Computed values

compound; symmetry; system; method; remark; substitution energy E_sub [eV]
cubic GaP; -; copper-for-gallium substitution, 1 out of 27; r2SCAN meta-GGA; doubtful; 2.07
Sr6NbO8; I4/mmm; N substituting for O (6-fold site), 1 in 16; HSE06 hybrid DFT; -; 2.94
Ni3W4; P1, No. 1; molybdenum-for-tungsten substitution (site 2 of 4), 1 out of 16; HSE06 hybrid DFT; doubtful: the cells may differ in a second way, such as a distortion that only some of them made, so their differences needn't come from the stated change; -0.11
orthorhombic BeN2Si; Pna21, No. 33; chromium-for-silicon substitution, 1 out of 8; SevenNet-0 (machine-learned potential); -; 3.00